zinc-blende GaP, vacant P site next to Ga-site Mg, charge -1, spin 1/2, about Cs symmetry, nucleus: P with 4 Ga at 2.35 to 2.38 Å, 5.85 Å from the atom with the most spin, mean of 2 alike / HSE06 (remark: the isotropic part lacks core polarization) / ³¹P Fermi contact hyperfine constant 98.9 MHz / anisotropic part of the ³¹P hyperfine tensor, (A∥ − a_iso)/2 10.6 MHz
zinc-blende InP, P-site O next to P-site N, charge 0, spin 1/2, about Cs symmetry, nucleus: P with 4 In at 2.56 Å, 6.55 Å from the atom with the most spin, mean of 2 alike / r²SCAN on HSE06 geometries (remark: the isotropic part lacks core polarization) / ³¹P Fermi contact hyperfine constant 38.8 MHz / anisotropic part of the ³¹P hyperfine tensor, (A∥ − a_iso)/2 3.96 MHz